Calculated properties

When H-covered diamond(100) at 2.0 H atoms/nm², starting from the clean (2×1) symmetric-dimer surface (lateral cell area of 1.01 nm²) is calculated with HSE06//r2SCAN+rVV10 (remark: r2SCAN+rVV10 missed its lab check on level shifts; r2SCAN+rVV10's magnetism here may be an artefact), the highest occupied level of the slab (relative to vacuum) is -6.03 eV and the lowest unoccupied level of the slab (relative to vacuum) is -3.49 eV.